Within DFT (PBEsol), TiMoS3 (space group P2_1/m) ((001) in-plane biaxial strain of -2.25%, no out-of-plane cell relaxation) is found to have an electronic density of states near the Fermi level (within about 0.2 eV) of 0.314 states/eV per atom, a total energy per atom referenced to zero strain of 13.51 meV atom⁻¹ and a mean in-plane stress σ∥ (positive = tensile) of -6.121 GPa. Within DFT (PBEsol), Si9C (space group Imm2) (shear strain of +6.75% between the [001] and [010] directions) is found to have an electronic density of states near the Fermi level (within about 0.2 eV) of 0.056 states/eV per atom, a total energy per atom referenced to zero strain of 20.98 meV atom⁻¹ and a shearing stress of 5.588 GPa. Within DFT (PBE), Fe3Co2Pt (space group P2/m) is found to have an electronic density of states near the Fermi level (within about 0.2 eV) of 0.747 states/eV per atom, a DOS spin polarization near EF of -53.82 % and a maximum atom-resolved spin moment of 2.746 μ_B. Within optB88-vdW, W4GaAlC2 (space group P-6m2) (at the lattice parameters of Cr4GaAlC2) is found to have an electronic density of states near the Fermi level (within about 0.2 eV) of 0.461 states/eV per atom. Within DFT (PBE), AuCuSn2 (space group Pmma) (-3% uniaxial strain along [010]) is found to have an electronic density of states near the Fermi level (within about 0.2 eV) of 0.366 states/eV per atom, a total energy per atom referenced to zero strain of 3.052 meV atom⁻¹ and a stress along the uniaxial loading direction (positive for tension) of -1.430 GPa. Within DFT (r2SCAN), ZrRuSi (space group P-62m) (ε_biax = +3% in the (11-20) plane) is found to have an electronic density of states near the Fermi level (within about 0.2 eV) of 0.424 states/eV per atom, a total energy per atom referenced to zero strain of 30.16 meV atom⁻¹ and a mean in-plane stress σ∥ (positive = tensile) of 9.631 GPa. Within DFT (PBEsol), Mg2AgCd (space group Fm-3m) (-2% uniaxial strain along [111]) is found to have an electronic density of states near the Fermi level (within about 0.2 eV) of 0.274 states/eV per atom, an average Fermi velocity of 12.54 10⁵ m/s, a total energy per atom referenced to zero strain of 3.129 meV atom⁻¹ and a stress along the uniaxial loading direction (positive for tension) of -2.695 GPa. SnGe (space group C2/m) was studied in DFT (PBE), where its electronic density of states near the Fermi level (within about 0.2 eV) equals 0.465 states/eV per atom.